compound  space group  functional  energy of mixing from RuAl and PtAl in the Pm-3m structure [meV/atom]
Al₈Pt₃Ru₅  Pm3̄m  LAK  -158.1